formula & symmetry & case & observed & theory & remark & result \\
\hline
FePtPd2 & Fm-3m & - & - & PBEsol & - & unit-cell edge length a 6.120 Å; D$_{calc}$ 13.44 g/cc; average nearest-neighbor distance ⟨d$_{NN}$⟩ 2.650 Å; minimum first-shell distance around Fe 2.650 Å; longest Fe bond length in the first coordination shell 2.650 Å \\
Cd$_{2}$Hg$_{2}$ZnSe$_{5}$ & Imm2 & - & - & PBEsol & - & V/N 27.2 Å^3/atom \\
BiSbSeTe$_{2}$ & Cm & -2% biaxial strain in the (001) plane & - & PET-MAD-S 1.6+D3(BJ) (machine-learned potential) & - & V/N 31.2 Å^3/atom \\
InGaAl2N4 & I-4 & at 5 GPa & - & HSE06@PBE & - & calculated direct gap E$_{g}$,dir 3.479 eV \\
Ag$_{2}$NiSn & Pm & +3.6% biaxial strain in the (001) plane & - & WC & - & average DOS within approximately ±0.2 eV of the Fermi level 0.409 states/eV per atom \\
ZrTaCN & R3m & - & - & LDA & - & average DOS within approximately ±0.2 eV of the Fermi level 0.294 states/eV per atom; average Fermi velocity 7.657 10⁵ m/s \\
L10 NiFe & - & +1% biaxial strain in the (001) plane, other dimensions held & - & EAM (force field) & - & strain-induced change in total energy 1.971 meV atom⁻¹; avg. in-plane stress (+ = tension) 2.756 GPa \\
layered lithium cobalt oxide & - & - & - & PBE & doubtful & static dielectric constant κ 17.3 \\
TiAl$_{2}$ & Cmmm & +2% uniaxial strain along [010] & - & PBE & - & average DOS within approximately ±0.2 eV of the Fermi level 0.457 states/eV per atom; strain-induced change in total energy 3.479 meV atom⁻¹; σ (uniaxial, tension positive) 3.506 GPa \\
SiC & P6$_{3}$mc & - & SiC (phase not stated): electron mass 0.6 m_e (mean value) & PBEsol & - & CBM effective mass 0.41 m_e \\
Bi2GaInO6 & P-6m2 & - & - & PBEsol & - & CBM effective mass 0.38 m_e \\
hcp Cd & P6$_{3}$/mmc & - & - & MACE-MPA-0 (machine-learned potential) & - & lowest optical phonon frequency at Γ (imaginary shown as negative) 29.78 cm-1 \\
Ba$_{2}$SrCaTi$_{4}$O$_{12}$ & I4/mmm & -2% biaxial strain in the (110) plane & - & PET-OMAD-S (machine-learned potential) & - & V/N 11.7 Å^3/atom \\
Zn$_{3}$S$_{2}$Se & I$\bar{4}$m2 & - & - & r2SCAN & - & V/N 20.6 Å^3/atom \\
TiRu$_{2}$IrO$_{8}$ & P2/m & +0.8% uniaxial strain along [100] & - & PBE & - & V/N 10.8 Å^3/atom \\
GaAlAs2 & P3m1 & -2% biaxial strain in the (0001) plane & - & PBEsol & - & strain component in the direction normal to (0001) 0.964 % \\
Sr$_{3}$Bi$_{2}$O$_{8}$ & R$\bar{3}$m & - & - & WC & doubtful & hole effective mass m$_{h}$* harmonically averaged over directions 2.654 m_e \\
CrNbS$_{4}$ & Cmmm & +1% uniaxial strain along [001] & - & PBEsol & - & longest Cr bond length in the first coordination shell 2.352 Å; mean strain normal to the load axis -0.247 % \\
NaSb & P21/c & - & - & PBE & - & minimum distance from Na to any other atom 3.248 Å \\
CsPbBr$_{2}$I & Amm2 & - & - & PBEsol & - & hole effective mass m$_{h}$* harmonically averaged over directions 0.173 m_e \\
InGaPSb & R3m & +1.5% uniaxial strain along [0001] & - & PBEsol & - & unit-cell edge length a 4.195 Å; c lattice constant 21.45 Å; D$_{calc}$ 5.142 g/cc; average nearest-neighbor distance ⟨d$_{NN}$⟩ 2.560 Å; minimum first-shell distance around In 2.548 Å; longest In bond length in the first coordination shell 2.734 Å \\
ordered Ta$_{0.5}$Nb$_{0.5}$P & Cm & - & - & PW91 & doubtful: it includes the strain energy of another functional's geometry & formation energy per atom -0.71 eV/atom \\
YbGeP$_{2}$ & P3m1 & - & - & PW91 & doubtful: the cell's symmetry or starting geometry may have kept it from a lower structure & average DOS within approximately ±0.2 eV of the Fermi level 1.170 states/eV per atom; average Fermi velocity 1.268 10⁵ m/s \\
Ga$_{2}$Al$_{3}$BN$_{6}$ & Cm & - & - & PET-MAD-S 1.6 (machine-learned potential) & - & formation energy per atom -1.10 eV/atom \\